Computed values

W(CH3)6/SiCl4/H2 thermal ALD of WSi2 (dosed in that order) on Si-terminated t-WSi2(112) (t = tetragonal), doses: 10 Pa for 2 s then 100 Pa for 10 s then 100 Pa for 10 s, with 5 s purges by a mean-field microkinetic model on r2SCAN+rVV10//rev-vdW-DF2 (worse than guessing on published processes) (remark: this model missed its lab check; growth from the precursor alone may be false; the model has no sink for the precursor's carbon, so any that stays limits growth; saturation is unsure, as dense layers rebuild the surface; no growth of WSi2, with solid C favoured; that may be false, as this functional puts deposition too far uphill; not yet steady) => net Si growth per cycle (200 °C) 0.00 atoms/nm², net W growth per cycle (200 °C) 0.016 atoms/nm²
thermal ALD of TiSi2 on Si-terminated C49-TiSi2(021) (axes a < c < b) from TiCl4, then SiCl4, then H2, doses: 10 Pa for 2 s then 100 Pa for 10 s then 100 Pa for 10 s, with 5 s purges by a mean-field microkinetic model on rev-vdW-DF2 (worse than guessing on published processes) (remark: this model missed its lab check; no growth of TiSi2; that may be false, as this functional puts deposition too far uphill) => net Si growth per cycle (100 °C) 0.00 atoms/nm², net Ti growth per cycle (100 °C) 0.00 atoms/nm², net Si growth per cycle (200 °C) 0.00 atoms/nm², net Ti growth per cycle (200 °C) 0.00 atoms/nm², net Si growth per cycle (400 °C) -0.0073 atoms/nm², net Ti growth per cycle (400 °C) 0.00 atoms/nm²